DFT results

r2SCAN-L predicts that Ge$_2$MnPdSr (I$\bar{4}$m2) has a net moment of 0.65 μB per atom. LDA predicts that a (0001) film of MgGa2 (about 10 Å thick, with Sn for the outermost Ga) has a density of states within about 0.2 eV of the Fermi level of 0.425 states/eV per atom. PET-OMat-S (machine-learned potential) predicts that the (010) Ge$_6$NiY$_2$ surface (Amm2) (7.9 Å film) has a surface energy of 0.94 J/m². TM gives a palladium substitutional on nickel (Pd$_{\mathrm{Ni}}$) in CaNiN (calcium nickel nitride) (P4$_2$/mmc) (12.5% Pd) a density of states within about 0.4 eV of the Fermi level of 0.489 states/eV per atom.